Compound  Symmetry  Method  Result
orthorhombic KPbVO<sub>4</sub>  Ama2  r²SCAN  shear modulus 16.3 GPa; E 44 GPa
orthorhombic WReB<sub>4</sub>  Pmm2  r²SCAN  cell volume per atom 9.3 Å^3/atom
Cd2GeS4  Fd-3m  r2SCAN+rVV10  density ρ 4.75 g/cm3; E<sub>hull</sub> (compound itself excluded from the hull) 118 meV atom⁻¹; cohesive energy per atom 3.23 eV atom⁻¹
Cs3Co2O5  Ama2  r2SCAN+rVV10  maximum magnetic moment on an individual atom 2.77 μB; saturation magnetisation μ_0M_s 0.06 T; magnetic energy difference ΔE = E<sub>other</sub> − E<sub>FM</sub> (lowest-energy other order) -344 meV per magnetic atom
rhombohedral EuYBeF<sub>7</sub>  R3  r²SCAN  density ρ 4.85 g/cm3; E<sub>hull</sub> (compound itself excluded from the hull) 175 meV atom⁻¹; cohesive energy per atom 5.55 eV atom⁻¹
cubic LiCo<sub>3</sub>Rh<sub>4</sub>  Im-3m  r²SCAN  maximum magnetic moment on an individual atom 2.36 μB; saturation magnetisation μ_0M_s 1.23 T; spin polarization ratio at the Fermi energy (absolute value) 66 %; magnetic energy difference ΔE = E<sub>other</sub> − E<sub>FM</sub> (lowest-energy other order) 208 meV per magnetic atom
trigonal Li<sub>2</sub>PtBr<sub>6</sub>  P-31m  HSE06+D3  magnetic moment per atom 0.00 Bohr magnetons per atom
MgZr2Hg3  P4/mmm  r²SCAN  B<sub>0</sub> 90 GPa
CdSi4P4Cl2  P63mc  r2SCAN+rVV10  density ρ 2.94 g/cm3; E<sub>hull</sub> (compound itself excluded from the hull) 25 meV atom⁻¹; cohesive energy per atom 3.89 eV atom⁻¹
hexagonal BaAgP  P6<sub>3</sub>/mmc  HSEsol  computed smallest valence-to-conduction band separation at the same k-point 1.18 eV; density ρ 6.06 g/cm3; E<sub>hull</sub> (compound itself excluded from the hull) -80 meV atom⁻¹
Na5Cu2Cl8  Immm  r2SCAN+rVV10  computed bandgap 0.45 eV
orthorhombic BaThO<sub>3</sub>  Imma  r2SCAN+rVV10  magnetic moment per atom 0.00 Bohr magnetons per atom